| compound | space group | case | theory | electron affinity [eV] |
|---|---|---|---|---|
| (11-20) AsP surface | R3m, #160 | 9.1 Å film | DFT-PBEsol | 4.83 |